{"formula": "interstitial F at the metastable form of the coincidence interface of Al-terminated θ-CuAl2(001) with N-terminated WC-type TaN(0001)", "case": "one solute atom per 1.08 nm², matched at 3:15 surface cells, rotated by 15°, TaN strained by 0.1% and -3.7%", "xc": "RPBE", "remark": "not checked against measurements; an idealized interface, with no sites tried inside the TaN; the clean interface may be only metastable; a lower structure may exist", "segregation energy from an interstitial site in bulk CuAl2 (negative if bound) (most stable site) [eV]": -0.83}
{"formula": "freestanding Hf0.5Zr0.5O2 membrane with (112) faces and 8 cation layers, derived from the tetragonal P42/nmc polymorph", "case": "cations ordered in alternating Hf and Zr planes, 5 H2O added to each face of the 37 Å² surface cell, Miller indices for a 3.6 × 3.6 × 5.2 Å cell", "xc": "r²SCAN+rVV10", "remark": "not checked against measurements; the film left that phase as it relaxed, and what it became depends on the search", "spacing between cation layers 1 and 2 (counted from the surface, mean of both faces) [Å]": 1.621, "spacing between cation layers 2 and 3 (counted from the surface, mean of both faces) [Å]": 2.035, "spacing between cation layers 3 and 4 (counted from the surface, mean of both faces) [Å]": 1.607, "spacing between cation layers 4 and 5 (counted from the surface, mean of both faces) [Å]": 2.042}